Simulation summary

free-standing ZrO$_2$ slab (parent phase: polar orthorhombic Pca21, orientation: (010), cation layers: 6), polar axis c, with 1 × (3 O replaced by 2 N) on each face per 27 Å² cell; r2SCAN on r2SCAN+rVV10 geometries (remark: not checked against measurements; the bare film is only metastable); reaction energy ΔE of the bare slab with NH$_3$, giving off H$_2$O, per 3 O removed and 2 N incorporated (ΔE < 0 favourable): 4.949 eV